GGA-PBE gives the cubic VPt3(111) surface (space group #221) (film thickness 13.6 Å) a surface energy of 1.7 J/m2.
LDA gives the tetragonal titanium monoaluminide(100) surface (space group #129) (film thickness 9.8 Å) (remark: doubtful: it includes the strain energy of another functional's geometry) a surface energy of 1.8 J/m2.